Relaxed structures from a DFT study of RuCp2 adsorbed on fluorinated monoclinic ZrO2(001), with 7.5 bridging F per nm²

They can include metastable forms and reference structures, such as a clean host or a free molecule. Learned potentials proposed many of the starting structures, and made any amorphous part.

A slab (C10F16H10O56RuZr32), relaxed in r2SCAN+rVV10 with the first 28 atoms held:
125
Lattice="10.2553 0 0 0 10.4642 0 0 0 31" pbc="T T F"
F 4.083 1.177 5
F 9.21 1.177 5.001
F 4.082 6.41 5.001
F 9.21 6.41 5
O 4.286 3.775 5.25
O 9.414 3.775 5.249
O 4.287 9.007 5.25
O 9.413 9.007 5.25
F 1.43 0.992 5.605
F 6.557 0.99 5.606
F 1.429 6.222 5.605
F 6.558 6.223 5.606
Zr 3.063 4.962 6.159
Zr 8.192 4.962 6.159
Zr 3.063 10.194 6.159
Zr 8.191 10.194 6.16
Zr 0.015 2.413 6.381
Zr 5.142 2.413 6.381
Zr 0.015 7.645 6.381
Zr 5.143 7.645 6.382
O 1.687 3.578 6.772
O 6.816 3.578 6.772
O 1.687 8.81 6.772
O 6.815 8.811 6.773
O 3.662 1.249 7.48
O 8.789 1.249 7.48
O 3.662 6.481 7.479
O 8.79 6.48 7.48
O 4.071 3.919 7.795
O 9.199 3.918 7.795
O 4.072 9.151 7.796
O 9.197 9.151 7.801
O 0.891 1.598 8.278
O 6.022 1.598 8.277
O 0.894 6.829 8.275
O 6.02 6.832 8.276
Zr 2.493 2.799 8.702
Zr 7.622 2.801 8.704
Zr 2.493 8.032 8.702
Zr 7.616 8.036 8.708
Zr 4.774 0.226 9.136
Zr 9.892 0.229 9.136
Zr 4.763 5.462 9.131
Zr 9.892 5.461 9.132
O 1.282 4.238 9.496
O 6.412 4.242 9.494
O 1.286 9.476 9.492
O 6.418 9.475 9.508
O 3.201 1.333 10.087
O 8.324 1.333 10.095
O 3.196 6.566 10.086
O 8.325 6.568 10.086
O 3.648 3.886 10.387
O 8.779 3.879 10.389
O 3.656 9.115 10.388
O 8.782 9.12 10.403
O 0.435 0.97 10.988
O 5.567 0.973 10.99
O 0.432 6.205 10.98
O 5.566 6.211 10.977
Zr 2.08 4.985 11.341
Zr 7.216 4.99 11.337
Zr 2.087 10.217 11.339
Zr 7.229 10.23 11.369
Zr 4.349 2.42 11.766
Zr 9.476 2.412 11.783
Zr 4.36 7.653 11.771
Zr 9.483 7.658 11.777
O 0.836 3.602 12.192
O 5.955 3.619 12.18
O 0.855 8.822 12.173
O 5.977 8.839 12.192
O 2.756 1.297 12.689
O 7.902 1.313 12.713
O 2.775 6.527 12.687
O 7.893 6.542 12.688
O 3.196 3.967 12.989
O 8.321 3.979 12.979
O 3.206 9.198 12.985
O 8.341 9.227 13.025
O 0.009 1.661 13.738
O 5.128 1.669 13.695
O 0.029 6.866 13.697
O 5.147 6.888 13.712
Zr 1.704 2.799 14.083
Zr 6.816 2.806 14.073
Zr 1.709 8.017 14.071
Zr 6.837 8.032 14.081
Zr 3.781 0.267 14.313
Zr 3.778 5.498 14.323
Zr 8.901 5.498 14.315
Zr 8.897 0.293 14.433
F 0.311 4.266 14.836
F 0.264 9.379 14.808
F 5.402 9.467 14.842
F 5.426 4.252 14.856
O 7.558 1.429 15.245
O 2.586 1.47 15.248
O 7.688 6.678 15.247
O 2.569 6.69 15.25
F 2.757 4.047 15.476
F 7.913 4.025 15.465
F 2.724 9.299 15.465
F 7.83 9.253 15.49
H 0.914 0.565 16.434
C 0.005 0.85 16.942
H 0.131 3.098 16.989
C 9.88 2.194 17.291
H 9.331 9.345 17.515
C 9.32 10.421 17.577
C 8.702 2.126 18.088
C 8.359 0.753 18.267
H 8.156 2.971 18.476
H 7.508 0.378 18.814
Ru 0.09 1.099 19.102
H 2.923 0.433 19.251
C 2.087 0.709 19.876
H 2.202 2.945 19.908
C 1.703 2.041 20.221
H 1.186 9.196 20.416
C 1.164 10.272 20.489
C 0.539 1.963 21.045
C 0.206 0.582 21.211
H 0.006 2.799 21.471
H 9.633 0.194 21.784

A slab (C10F16H10O56RuZr32), relaxed in r2SCAN+rVV10 with the first 28 atoms held:
125
Lattice="10.2553 0 0 0 10.4642 0 0 0 31" pbc="T T F"
F 4.083 1.177 5
F 9.21 1.177 5.001
F 4.082 6.41 5.001
F 9.21 6.41 5
O 4.286 3.775 5.25
O 9.414 3.775 5.249
O 4.287 9.007 5.25
O 9.413 9.007 5.25
F 1.43 0.992 5.605
F 6.557 0.99 5.606
F 1.429 6.222 5.605
F 6.558 6.223 5.606
Zr 3.063 4.962 6.159
Zr 8.192 4.962 6.159
Zr 3.063 10.194 6.159
Zr 8.191 10.194 6.16
Zr 0.015 2.413 6.381
Zr 5.142 2.413 6.381
Zr 0.015 7.645 6.381
Zr 5.143 7.645 6.382
O 1.687 3.578 6.772
O 6.816 3.578 6.772
O 1.687 8.81 6.772
O 6.815 8.811 6.773
O 3.662 1.249 7.48
O 8.789 1.249 7.48
O 3.662 6.481 7.479
O 8.79 6.48 7.48
O 4.071 3.919 7.795
O 9.199 3.918 7.795
O 4.073 9.151 7.796
O 9.197 9.151 7.801
O 0.891 1.598 8.278
O 6.022 1.598 8.278
O 0.894 6.83 8.275
O 6.02 6.832 8.276
Zr 2.493 2.799 8.701
Zr 7.622 2.801 8.704
Zr 2.493 8.033 8.702
Zr 7.616 8.036 8.708
Zr 4.774 0.226 9.137
Zr 9.892 0.23 9.136
Zr 4.764 5.462 9.131
Zr 9.892 5.462 9.131
O 1.282 4.239 9.496
O 6.412 4.242 9.494
O 1.287 9.477 9.491
O 6.419 9.475 9.509
O 3.202 1.334 10.086
O 8.324 1.333 10.095
O 3.197 6.566 10.086
O 8.325 6.568 10.086
O 3.648 3.887 10.386
O 8.78 3.88 10.389
O 3.657 9.115 10.388
O 8.783 9.121 10.404
O 0.435 0.971 10.989
O 5.567 0.974 10.99
O 0.432 6.206 10.98
O 5.567 6.212 10.977
Zr 2.081 4.987 11.341
Zr 7.217 4.991 11.337
Zr 2.088 10.217 11.338
Zr 7.231 10.232 11.371
Zr 4.349 2.42 11.765
Zr 9.477 2.413 11.783
Zr 4.361 7.655 11.771
Zr 9.483 7.659 11.777
O 0.837 3.603 12.191
O 5.956 3.619 12.179
O 0.856 8.822 12.171
O 5.978 8.841 12.194
O 2.756 1.299 12.688
O 7.903 1.315 12.713
O 2.776 6.528 12.687
O 7.893 6.544 12.689
O 3.197 3.969 12.988
O 8.321 3.98 12.979
O 3.207 9.2 12.985
O 8.342 9.229 13.027
O 0.008 1.665 13.739
O 5.126 1.671 13.694
O 0.03 6.866 13.695
O 5.148 6.89 13.713
Zr 1.705 2.8 14.081
Zr 6.816 2.807 14.072
Zr 1.71 8.017 14.069
Zr 6.839 8.035 14.083
Zr 3.781 0.268 14.313
Zr 3.779 5.499 14.322
Zr 8.902 5.5 14.314
Zr 8.896 0.295 14.438
F 0.314 4.269 14.834
F 0.265 9.376 14.805
F 5.404 9.47 14.843
F 5.429 4.255 14.856
O 7.549 1.427 15.244
O 2.584 1.469 15.247
O 2.57 6.689 15.25
O 7.688 6.678 15.247
F 2.761 4.046 15.475
F 7.916 4.023 15.464
F 2.725 9.298 15.465
F 7.835 9.253 15.495
H 0.872 0.587 16.373
C 10.226 0.854 16.906
H 0.027 3.106 16.914
C 9.824 2.192 17.257
H 9.386 9.331 17.55
C 9.348 10.407 17.602
C 8.691 2.1 18.114
C 8.399 0.72 18.328
H 8.14 2.934 18.518
H 7.591 0.329 18.926
H 3.006 0.506 19.04
Ru 0.166 1.142 19.051
H 2.302 3.034 19.647
C 2.211 0.798 19.709
C 1.835 2.139 20.027
H 1.37 9.3 20.381
C 1.34 10.378 20.415
C 0.727 2.083 20.927
C 0.421 0.707 21.167
H 0.214 2.93 21.355
H 9.892 0.335 21.807

A slab (C10F16H10O56RuZr32), relaxed in r2SCAN+rVV10 with the first 28 atoms held:
125
Lattice="10.2553 0 0 0 10.4642 0 0 0 31" pbc="T T F"
F 4.083 1.177 5
F 9.21 1.177 5.001
F 4.082 6.41 5.001
F 9.21 6.41 5
O 4.286 3.775 5.25
O 9.414 3.775 5.249
O 4.287 9.007 5.25
O 9.413 9.007 5.25
F 1.43 0.992 5.605
F 6.557 0.99 5.606
F 1.429 6.222 5.605
F 6.558 6.223 5.606
Zr 3.063 4.962 6.159
Zr 8.192 4.962 6.159
Zr 3.063 10.194 6.159
Zr 8.191 10.194 6.16
Zr 0.015 2.413 6.381
Zr 5.142 2.413 6.381
Zr 0.015 7.645 6.381
Zr 5.143 7.645 6.382
O 1.687 3.578 6.772
O 6.816 3.578 6.772
O 1.687 8.81 6.772
O 6.815 8.811 6.773
O 3.662 1.249 7.48
O 8.789 1.249 7.48
O 3.662 6.481 7.479
O 8.79 6.48 7.48
O 4.073 3.919 7.796
O 9.197 3.919 7.8
O 4.071 9.152 7.795
O 9.199 9.15 7.796
O 0.894 1.597 8.275
O 6.019 1.6 8.276
O 0.891 6.83 8.278
O 6.022 6.83 8.278
Zr 2.493 2.8 8.702
Zr 7.616 2.804 8.707
Zr 2.493 8.031 8.702
Zr 7.622 8.033 8.705
Zr 4.764 0.23 9.131
Zr 9.892 0.23 9.132
Zr 4.774 5.458 9.136
Zr 9.892 5.462 9.136
O 1.287 4.245 9.491
O 6.419 4.243 9.508
O 1.282 9.471 9.496
O 6.412 9.474 9.494
O 3.197 1.334 10.086
O 8.325 1.336 10.086
O 3.202 6.566 10.086
O 8.324 6.565 10.095
O 3.656 3.883 10.388
O 8.783 3.889 10.404
O 3.648 9.119 10.386
O 8.78 9.112 10.389
O 0.432 0.974 10.98
O 5.567 0.98 10.977
O 0.435 6.203 10.989
O 5.567 6.206 10.99
Zr 2.088 4.985 11.339
Zr 2.081 10.219 11.341
Zr 7.217 10.223 11.337
Zr 7.23 4.999 11.37
Zr 4.361 2.422 11.771
Zr 9.483 2.426 11.777
Zr 9.477 7.645 11.783
Zr 4.349 7.652 11.765
O 0.856 3.59 12.172
O 5.978 3.608 12.193
O 0.837 8.835 12.191
O 5.956 8.851 12.18
O 2.776 1.296 12.687
O 7.893 1.312 12.689
O 2.756 6.53 12.688
O 7.903 6.547 12.713
O 3.207 3.967 12.984
O 8.342 3.997 13.026
O 3.196 9.201 12.988
O 8.321 9.212 12.979
O 0.03 1.634 13.696
O 5.148 1.657 13.713
O 0.008 6.896 13.739
O 5.126 6.903 13.694
Zr 1.71 2.785 14.07
Zr 6.838 2.802 14.082
Zr 1.705 8.032 14.082
Zr 6.816 8.039 14.073
Zr 3.779 0.267 14.322
Zr 8.902 0.267 14.314
Zr 3.781 5.5 14.313
Zr 8.896 5.527 14.436
F 0.265 4.145 14.806
F 5.404 4.238 14.842
F 0.314 9.501 14.834
F 5.428 9.486 14.856
O 7.688 1.446 15.247
O 2.569 1.457 15.25
O 2.585 6.702 15.247
O 7.551 6.659 15.244
F 7.833 4.021 15.493
F 2.725 4.066 15.464
F 2.76 9.278 15.475
F 7.915 9.255 15.464
H 0.884 5.81 16.394
C 10.234 6.084 16.917
H 0.058 8.336 16.929
C 9.839 7.426 17.262
H 9.365 4.105 17.546
C 9.336 5.181 17.598
C 8.691 7.344 18.1
C 8.383 5.967 18.308
H 8.141 8.184 18.495
H 7.56 5.583 18.892
H 2.985 5.757 19.105
Ru 0.139 6.368 19.067
H 2.246 8.269 19.737
C 2.173 6.032 19.761
C 1.779 7.364 20.093
H 1.335 4.051 20.384
C 1.295 5.128 20.434
C 0.653 7.284 20.969
C 0.354 5.902 21.18
H 0.123 8.119 21.399
H 9.815 5.512 21.797

A slab (C10F16H10O56RuZr32), relaxed in r2SCAN+rVV10 with the first 28 atoms held:
125
Lattice="10.2553 0 0 0 10.4642 0 0 0 31" pbc="T T F"
F 4.083 1.177 5
F 9.21 1.177 5.001
F 4.082 6.41 5.001
F 9.21 6.41 5
O 4.286 3.775 5.25
O 9.414 3.775 5.249
O 4.287 9.007 5.25
O 9.413 9.007 5.25
F 1.43 0.992 5.605
F 6.557 0.99 5.606
F 1.429 6.222 5.605
F 6.558 6.223 5.606
Zr 3.063 4.962 6.159
Zr 8.192 4.962 6.159
Zr 3.063 10.194 6.159
Zr 8.191 10.194 6.16
Zr 0.015 2.413 6.381
Zr 5.142 2.413 6.381
Zr 0.015 7.645 6.381
Zr 5.143 7.645 6.382
O 1.687 3.578 6.772
O 6.816 3.578 6.772
O 1.687 8.81 6.772
O 6.815 8.811 6.773
O 3.662 1.249 7.48
O 8.789 1.249 7.48
O 3.662 6.481 7.479
O 8.79 6.48 7.48
O 4.069 3.919 7.8
O 9.201 3.918 7.795
O 4.071 9.151 7.796
O 9.198 9.151 7.797
O 0.892 1.599 8.276
O 6.022 1.597 8.277
O 0.895 6.83 8.276
O 6.019 6.831 8.278
Zr 2.489 2.802 8.707
Zr 7.622 2.801 8.702
Zr 2.494 8.033 8.704
Zr 7.62 8.032 8.703
Zr 4.765 0.229 9.133
Zr 9.891 0.23 9.133
Zr 4.764 5.462 9.135
Zr 9.9 5.459 9.134
O 1.291 4.243 9.505
O 6.414 4.244 9.492
O 1.285 9.475 9.494
O 6.407 9.467 9.503
O 3.198 1.336 10.086
O 8.325 1.335 10.088
O 3.197 6.566 10.09
O 8.329 6.567 10.085
O 3.655 3.889 10.402
O 8.785 3.884 10.386
O 3.653 9.113 10.39
O 8.775 9.12 10.391
O 0.44 0.979 10.98
O 5.56 0.972 10.986
O 0.439 6.207 10.986
O 5.563 6.205 10.988
Zr 7.216 4.986 11.339
Zr 2.09 10.223 11.338
Zr 7.208 10.215 11.35
Zr 2.098 4.999 11.362
Zr 4.358 2.427 11.776
Zr 9.487 2.422 11.771
Zr 4.356 7.651 11.781
Zr 9.473 7.651 11.768
O 0.851 3.607 12.192
O 5.981 3.594 12.176
O 0.831 8.849 12.178
O 5.964 8.839 12.207
O 2.769 1.312 12.69
O 7.904 1.295 12.689
O 2.781 6.545 12.702
O 7.887 6.525 12.684
O 3.214 3.994 13.021
O 8.335 3.962 12.98
O 3.195 9.213 12.982
O 8.322 9.195 13
O 0.019 1.661 13.718
O 5.15 1.654 13.71
O 0.009 6.896 13.686
O 5.135 6.9 13.74
Zr 1.714 2.798 14.085
Zr 6.84 2.794 14.079
Zr 1.688 8.035 14.065
Zr 6.829 8.024 14.114
Zr 3.779 0.269 14.317
Zr 8.905 0.266 14.324
Zr 8.92 5.49 14.307
Zr 3.778 5.518 14.402
F 0.31 4.247 14.845
F 5.434 4.209 14.811
F 0.303 9.483 14.848
F 5.438 9.505 14.855
O 2.553 1.437 15.247
O 7.685 1.45 15.249
O 2.439 6.654 15.234
O 7.736 6.691 15.236
F 2.754 4.01 15.498
F 7.899 4.043 15.464
F 2.778 9.255 15.466
F 7.904 9.279 15.49
H 4.042 7.963 16.728
H 3.689 5.299 17.094
C 4.777 7.276 17.113
C 4.606 5.851 17.251
C 6.079 7.603 17.606
H 6.521 8.587 17.621
C 5.804 5.318 17.83
H 5.993 4.278 18.047
C 6.705 6.398 18.046
H 7.702 6.318 18.45
Ru 4.892 6.741 19.213
H 2.541 8.309 19.939
H 2.424 5.643 20.324
C 3.316 7.696 20.372
C 3.255 6.283 20.577
C 4.587 8.153 20.837
H 4.939 9.173 20.82
C 4.486 5.867 21.167
C 5.311 7.023 21.327
H 4.747 4.858 21.445
H 6.304 7.041 21.749

A slab (C10F16H10O56RuZr32), relaxed in r2SCAN+rVV10 with the first 28 atoms held:
125
Lattice="10.2553 0 0 0 10.4642 0 0 0 31" pbc="T T F"
F 4.083 1.177 5
F 9.21 1.177 5.001
F 4.082 6.41 5.001
F 9.21 6.41 5
O 4.286 3.775 5.25
O 9.414 3.775 5.249
O 4.287 9.007 5.25
O 9.413 9.007 5.25
F 1.43 0.992 5.605
F 6.557 0.99 5.606
F 1.429 6.222 5.605
F 6.558 6.223 5.606
Zr 3.063 4.962 6.159
Zr 8.192 4.962 6.159
Zr 3.063 10.194 6.159
Zr 8.191 10.194 6.16
Zr 0.015 2.413 6.381
Zr 5.142 2.413 6.381
Zr 0.015 7.645 6.381
Zr 5.143 7.645 6.382
O 1.687 3.578 6.772
O 6.816 3.578 6.772
O 1.687 8.81 6.772
O 6.815 8.811 6.773
O 3.662 1.249 7.48
O 8.789 1.249 7.48
O 3.662 6.481 7.479
O 8.79 6.48 7.48
O 4.072 3.919 7.796
O 9.197 3.919 7.8
O 4.071 9.152 7.795
O 9.2 9.151 7.795
O 0.893 1.598 8.277
O 6.019 1.602 8.278
O 0.891 6.831 8.278
O 6.021 6.832 8.279
Zr 2.494 2.8 8.703
Zr 7.617 2.804 8.707
Zr 2.492 8.033 8.701
Zr 7.622 8.034 8.705
Zr 4.764 0.23 9.133
Zr 9.892 0.229 9.133
Zr 4.773 5.458 9.135
Zr 9.892 5.462 9.135
O 1.288 4.244 9.492
O 6.419 4.243 9.506
O 1.282 9.473 9.497
O 6.414 9.479 9.492
O 3.196 1.335 10.087
O 8.324 1.336 10.088
O 3.201 6.567 10.085
O 8.325 6.566 10.089
O 3.658 3.884 10.389
O 8.783 3.888 10.405
O 3.648 9.12 10.384
O 8.78 9.114 10.387
O 0.429 0.971 10.988
O 5.564 0.978 10.984
O 0.435 6.201 10.988
O 5.564 6.202 10.989
Zr 2.087 4.984 11.34
Zr 2.084 10.222 11.343
Zr 7.22 10.227 11.338
Zr 7.227 4.998 11.366
Zr 4.364 2.426 11.775
Zr 9.482 2.425 11.78
Zr 9.481 7.648 11.779
Zr 4.345 7.652 11.761
O 0.859 3.583 12.174
O 5.984 3.605 12.197
O 0.841 8.837 12.192
O 5.96 8.846 12.169
O 2.777 1.301 12.69
O 7.896 1.312 12.696
O 2.754 6.531 12.685
O 7.903 6.546 12.698
O 3.207 3.971 12.985
O 8.342 3.994 13.028
O 3.2 9.205 12.986
O 8.323 9.217 12.978
O 0.02 1.65 13.719
O 5.144 1.672 13.727
O 5.113 6.915 13.69
O 10.252 6.909 13.729
Zr 1.71 2.788 14.079
Zr 6.848 2.798 14.098
Zr 1.712 8.022 14.082
Zr 6.811 8.039 14.058
Zr 3.78 0.269 14.323
Zr 8.906 0.258 14.327
Zr 3.787 5.495 14.313
Zr 8.887 5.518 14.417
F 0.324 4.227 14.797
F 5.449 4.264 14.838
F 0.326 9.489 14.849
F 5.448 9.501 14.845
O 2.543 1.431 15.249
O 7.509 6.63 15.212
O 2.564 6.67 15.241
O 7.672 1.419 15.251
F 2.794 4.024 15.471
F 7.913 4.002 15.513
F 7.942 9.215 15.465
F 2.799 9.251 15.471
H 9.987 7.083 16.061
H 1.504 5.244 17.007
C 9.885 6.48 16.956
H 1.255 9.874 17.348
C 0.613 5.586 17.506
H 7.985 7.303 17.806
C 8.86 6.688 17.939
H 3.228 8.197 18.034
C 1.341 9.365 18.296
Ru 0.515 7.385 18.711
C 2.398 8.477 18.664
C 0.171 5.226 18.811
C 9.197 5.905 19.079
C 0.436 9.458 19.396
H 9.79 10.05 19.427
H 0.68 4.553 19.483
H 8.62 5.832 19.988
C 2.147 8.022 19.995
C 0.932 8.627 20.447
H 2.764 7.342 20.561
H 0.474 8.485 21.413
